First-principles data

monoclinic HfWO5 (Pm), biaxial ε_∥ = +1%, (001) plane; DFT-PBEsol; longest O–X distance (X = first-shell neighbor): 2.151 Å; (001) out-of-plane strain: -0.387 %
NaLaTi2O6 (Pmm2), at 5 GPa; DFT (LDA); longest O–X distance (X = first-shell neighbor): 1.993 Å; volume change: -2.301 %
orthorhombic Li4MoCrO8 (Amm2), -2.4% uniaxial deformation along [010]; DFT-PBEsol; longest O–X distance (X = first-shell neighbor): 2.039 Å; average Poisson strain: 0.527 %
orthorhombic LiInOTe (Pmm2), biaxial ε_∥ = -1.6%, (001) plane; DFT (LDA); longest O–X distance (X = first-shell neighbor): 2.109 Å
monoclinic GeSiN2O (Cm), biaxial ε_∥ = -1.5%, (001) plane; DFT-PBE; longest O–X distance (X = first-shell neighbor): 1.772 Å; (001) out-of-plane strain: 0.358 %
CoNi3O4 (P2/m), -0.75% uniaxial strain along [100]; DFT-PBEsol; longest O–X distance (X = first-shell neighbor): 2.079 Å; average Poisson strain: 0.286 %
orthorhombic ScTaO2 (Pnnm), biaxial ε_∥ = +0.5%, (100) plane; DFT-PBEsol; longest O–X distance (X = first-shell neighbor): 2.249 Å; (100) out-of-plane strain: -0.278 %
monoclinic ordered Hf0.5Ti0.5O2 (C2/m); DFT-PBE; longest O–X distance (X = first-shell neighbor): 2.129 Å
andalusite (Al2SiO5); DFT-PBEsol; longest O–X distance (X = first-shell neighbor): 1.837 Å
Na2TaNbO6 (Pmm2), at 12 GPa; DFT-r2SCAN; longest O–X distance (X = first-shell neighbor): 2.022 Å; volume change: -5.631 %
La2Ti2O7 (Cmc21); DFT-PBE; longest O–X distance (X = first-shell neighbor): 1.996 Å
monoclinic tungsten trioxide (P21/c), biaxial ε_∥ = +2%, (001) plane; DFT-PBEsol; longest O–X distance (X = first-shell neighbor): 2.100 Å; (001) out-of-plane strain: -2.421 %
monoclinic TiSiO4 (titanium orthosilicate) (C2), biaxial ε_∥ = +2%, (001) plane; DFT-PBEsol; longest O–X distance (X = first-shell neighbor): 1.815 Å; (001) out-of-plane strain: -2.173 %
monoclinic GaAlO3 (Cm), biaxial ε_∥ = -3%, (010) plane; DFT-PBE; longest O–X distance (X = first-shell neighbor): 2.101 Å; (010) out-of-plane strain: 1.787 %
orthorhombic ZrSi2O6 (C222), under 6 GPa; DFT-r2SCAN; longest O–X distance (X = first-shell neighbor): 1.602 Å; volume change: -5.767 %
orthorhombic ScTaO4 (scandium tantalate) (Cmc21), biaxial ε_∥ = +1.6%, (100) plane; DFT-PBE; longest O–X distance (X = first-shell neighbor): 2.279 Å; (100) out-of-plane strain: -1.037 %